First-principles data

formula; case; method; remark; result
subsurface interstitial S under the stepped Ir(211) surface; 1.4 S atoms/nm², most stable site up to 2.15 Å deep; r2SCAN+rVV10 on rescaled rev-vdW-DF2 geometries; "the same calculation in rev-vdW-DF2 missed its lab check on pure metals; a host atom moved far off its site"; "S absorption energy relative to H2S(g) − H2(g) (negative if exothermic) 1.45 eV; energy relative to adsorbed S 4.08 eV"
interstitial nitrogen just below the Si/Ti-terminated (210) surface of TiSi; axes b < c < a, 1.0 N atoms/nm², most stable site up to 2.15 Å deep; BEEF-vdW on rescaled rev-vdW-DF2 geometries; the same calculation in rev-vdW-DF2 missed its lab check on pure metals; "absorption energy of N relative to NH3(g) − 3/2 H2(g) (negative = exothermic) 0.48 eV; energy relative to adsorbed N 0.71 eV"
subsurface interstitial P under the Si/Ti-terminated C54-TiSi2(131) surface; cell axes ordered a < b < c, 1.4 P/nm², most stable subsurface site (0–2.15 Å); rev-vdW-DF2; "this method missed its lab check on pure metals; a host atom moved far off its site; metastable, as a structure with a displaced host atom lies over 1 eV lower"; "absorption energy of P relative to PH3(g) − 3/2 H2(g) (negative = exothermic) 1.92 eV; energy relative to adsorbed P 3.71 eV"
interstitial sulfur beneath the stepped Mo(321) surface; most stable subsurface site at depths of 2.15 to 4.3 Å, 1.8 S per nm²; rev-vdW-DF2; "this method missed its lab check on pure metals; metastable, as a structure with a displaced host atom lies over 1 eV lower"; "S absorption energy relative to H2S(g) − H2(g) (negative if exothermic) 3.42 eV; energy relative to adsorbed S 6.38 eV"
N-terminated ε-TaN(10-11) with subsurface interstitial C; most stable subsurface site at depths of 2.15 to 4.3 Å, 1.2 C per nm²; r2SCAN+rVV10 on rescaled rev-vdW-DF2 geometries; "the same calculation in rev-vdW-DF2 missed its lab check on pure metals; metastable, as a structure with a displaced host atom lies lower"; "ΔE_abs of C vs. gas-phase CH4 − 2 H2 (negative = exothermic) 5.61 eV; energy relative to adsorbed C 3.71 eV"
Cl at a subsurface interstitial site of Si-terminated TaSi2(10-12); Cl coverage of 1.0 atoms/nm², most favorable site at most 2.15 Å beneath the surface; RPBE on rescaled rev-vdW-DF2 geometries; "the same calculation in rev-vdW-DF2 missed its lab check on pure metals; a host atom moved far off its site; metastable, as a structure with a displaced host atom lies over 1 eV lower"; absorption energy E_abs of Cl referenced to HCl(g) − 1/2 H2(g) (negative when exothermic) 5.90 eV
subsurface interstitial F under the Mo/Si-terminated tetragonal MoSi2(110) surface; 1.9 F atoms/nm², most stable site 2.15 to 4.3 Å deep; BEEF-vdW on rescaled rev-vdW-DF2 geometries; "the same calculation in rev-vdW-DF2 missed its lab check on pure metals; metastable, as a structure with a displaced host atom lies over 1 eV lower"; "absorption energy E_abs of F referenced to HF(g) − 1/2 H2(g) (negative when exothermic) 4.72 eV; energy relative to adsorbed F 5.74 eV"
S at a subsurface interstitial site of Si-terminated Mo3Si(110); S coverage of 1.5 atoms/nm², most favorable site at most 2.15 Å beneath the surface; rev-vdW-DF2; "this method missed its lab check on pure metals; a host atom moved far off its site; metastable, as a structure with a displaced host atom lies lower"; "S absorption energy relative to H2S(g) − H2(g) (negative if exothermic) 2.59 eV; energy relative to adsorbed S 4.44 eV"
subsurface chlorine occupying an interstitial position in W(100); most stable subsurface site at depths of 2.15 to 4.3 Å, 1.2 Cl per nm²; RPBE on rescaled rev-vdW-DF2 geometries; the same calculation in rev-vdW-DF2 missed its lab check on pure metals; "absorption energy E_abs of Cl referenced to HCl(g) − 1/2 H2(g) (negative when exothermic) 8.76 eV; energy relative to adsorbed Cl 10.73 eV"
subsurface silicon occupying an interstitial position in Pd(111); most stable subsurface site at depths of 2.15 to 4.3 Å, 1.7 Si per nm²; rev-vdW-DF2; "this method missed its lab check on pure metals; metastable, as a structure with a displaced host atom lies lower"; "absorption energy (Si taken from solid Si, negative if exothermic) -0.61 eV; energy relative to adsorbed Si 0.72 eV"
subsurface interstitial B under the Cu(110) surface; 1.8 B atoms/nm², most stable site 2.15 to 4.3 Å deep; r2SCAN+rVV10 on rescaled rev-vdW-DF2 geometries; the same calculation in rev-vdW-DF2 missed its lab check on pure metals; "absorption energy of B relative to BH3(g) − 3/2 H2(g) (negative = exothermic) 0.75 eV; energy relative to adsorbed B 0.72 eV"